{"compound": "Ge/In0.4375Al0.5625As0.1875P0.8125 heterostructure grown on Ge(110)", "method": "HSE06 + SOC", "remark": "this method failed a lab check: barrier for electrons", "conduction-band edge of In0.4375Al0.5625As0.1875P0.8125 above that of Ge [eV]": 0.158}
{"compound": "Ge/In0.5Al0.5As0.125P0.875 heterostructure grown on Ge(110)", "method": "HSE06 + SOC", "remark": "this method failed a lab check: barrier for electrons", "conduction-band edge of In0.5Al0.5As0.125P0.875 above that of Ge [eV]": 0.220}
{"compound": "Ge/Si0.40625Ge0.5Sn0.09375 heterostructure grown on Ge(001)", "method": "HSE06 + SOC", "remark": "the electron barrier from the first layer into the second missed its lab check", "conduction-band edge of Si0.40625Ge0.5Sn0.09375 above that of Ge [eV]": -0.058, "valence-band edge of Ge above that of Si0.40625Ge0.5Sn0.09375 [eV]": 0.205, "calculated Eg(Si0.40625Ge0.5Sn0.09375) [eV]": 0.863}
{"compound": "Ge/Si0.53125Ge0.34375Sn0.125 on Ge(001)", "method": "HSE06 + SOC", "conduction-band edge of Si0.53125Ge0.34375Sn0.125 above that of Ge [eV]": -0.125, "calculated Eg(Si0.53125Ge0.34375Sn0.125) [eV]": 0.850}
{"compound": "In0.5625Al0.4375P/In0.3125Ga0.6875As0.8125P0.1875 on InP(001)", "method": "HSE06 + SOC", "conduction-band edge of In0.3125Ga0.6875As0.8125P0.1875 above that of In0.5625Al0.4375P [eV]": -0.656}
{"compound": "In0.4375Al0.375Ga0.1875P/In0.25Al0.75As heterostructure grown on GaAs(001)", "method": "HSE06 + SOC", "conduction-band edge of In0.25Al0.75As above that of In0.4375Al0.375Ga0.1875P [eV]": -0.058, "calculated Eg(In0.4375Al0.375Ga0.1875P) [eV]": 2.233}
{"compound": "In0.375Al0.625N/In0.375Ga0.625N on In0.375Ga0.625N(0001)", "method": "HSE06 + SOC", "remark": "the electron barrier from the first layer into the second missed its lab check", "conduction-band edge of In0.375Ga0.625N above that of In0.375Al0.625N [eV]": -0.507}
{"compound": "In0.3125Al0.4375Ga0.25N/In0.3125Al0.6875N heterostructure grown on Mg0.25Zn0.75O(10−10)", "method": "HSE06 + SOC", "remark": "the electron barrier from the first layer into the second missed its lab check", "conduction-band edge of In0.3125Al0.6875N above that of In0.3125Al0.4375Ga0.25N [eV]": 0.219}
{"compound": "InAs0.6875Sb0.3125/In0.9375Al0.0625As heterostructure grown on GaSb(001)", "method": "HSE06 + SOC", "conduction-band edge of In0.9375Al0.0625As above that of InAs0.6875Sb0.3125 [eV]": -0.075, "calculated Eg(InAs0.6875Sb0.3125) [eV]": 0.097}
{"compound": "In0.5Al0.5P/In0.3125Al0.6875As on In0.5Al0.5P(001)", "method": "HSE06 + SOC", "conduction-band edge of In0.3125Al0.6875As above that of In0.5Al0.5P [eV]": 0.005}
{"compound": "In0.1875Al0.8125N/In0.0625Al0.5Ga0.4375N heterostructure grown on GaN(0001)", "method": "HSE06 + SOC", "remark": "the electron barrier from the first layer into the second missed its lab check", "conduction-band edge of In0.0625Al0.5Ga0.4375N above that of In0.1875Al0.8125N [eV]": 0.030, "calculated Eg(In0.1875Al0.8125N) [eV]": 3.908}
{"compound": "GaAs/In0.3125Al0.5Ga0.1875P heterostructure grown on GaAs(001)", "method": "HSE06 + SOC", "conduction-band edge of In0.3125Al0.5Ga0.1875P above that of GaAs [eV]": 0.135}
{"compound": "In0.5625Al0.4375P/Ge heterostructure grown on Ge(110)", "method": "HSE06 + SOC", "remark": "this method failed a lab check: barrier for electrons", "conduction-band edge of Ge above that of In0.5625Al0.4375P [eV]": -0.199}
{"compound": "MgSe/In0.25Al0.75P0.5Sb0.5 on InP(110)", "method": "HSE06 + SOC", "remark": "this method failed a lab check: barrier for electrons", "conduction-band edge of In0.25Al0.75P0.5Sb0.5 above that of MgSe [eV]": -0.021}